PtTa2S2Se4 [P3m1] by RPA@r2SCAN -> formation enthalpy -0.53 eV per atom